{"compound": "Al2AsBi", "space_group": "#160", "method": "r2SCAN meta-GGA", "theoretical smallest direct gap [eV]": 0.148}
{"compound": "HfSi3O8", "space_group": "P2", "system": "+0.75% biaxial strain in the (001) plane", "method": "HSE06@PBE", "theoretical smallest direct gap [eV]": 6.625}
{"compound": "NaPO3", "space_group": "#160", "method": "GW (G0W0 from PBE)", "theoretical smallest direct gap [eV]": 6.254}
{"compound": "InGa2PAs2", "space_group": "Imm2", "system": "-3% biaxial strain in the (001) plane, other dimensions held", "method": "rSCAN", "theoretical smallest direct gap [eV]": 1.104}
{"compound": "In2GaAlSbAs3", "space_group": "#8", "system": "uniaxial strain ∥ [100]: -4.5%, transverse dimensions constant", "method": "GGA-PBEsol", "remark": "doubtful: the gap is so narrow that the bands may be crossed or inverted", "theoretical smallest direct gap [eV]": 0.137}
{"compound": "SnSi5C6", "space_group": "#156", "system": "biaxially strained by -1.6% in the (0001) plane", "method": "GFN1-xTB (tight binding)", "theoretical smallest direct gap [eV]": 2.427}
{"compound": "Sn2CO2", "space_group": "#119", "method": "GW (G0W0 from PBE)", "theoretical smallest direct gap [eV]": 0.766}
{"compound": "Ga2Al5As7", "space_group": "C2", "method": "GGA-PBEsol", "theoretical smallest direct gap [eV]": 1.451}
{"compound": "YScAl2N4", "space_group": "#25", "system": "under uniaxial strain of -1.5% in the [100] direction", "method": "HSE06 hybrid DFT", "theoretical smallest direct gap [eV]": 1.980}
{"compound": "LiCdP", "space_group": "#216", "system": "using the LiZnP cell parameters", "method": "GW (G0W0 from PBEsol)", "theoretical smallest direct gap [eV]": 1.967, "expt.": "unstrained LiCdP (half-Heusler, F-43m): band gap = 1.3 eV"}
{"compound": "ordered Si0.5Ge0.5", "space_group": "#187", "system": "biaxially strained by -0.5% in the (10-10) plane", "method": "GW (G0W0 from PBE)", "theoretical smallest direct gap [eV]": 1.068}
{"compound": "ordered In0.5Ga0.5Se", "system": "2D sheet, isotropic in-plane strain of +0.75%", "method": "rev-vdW-DF2", "theoretical smallest direct gap [eV]": 1.326}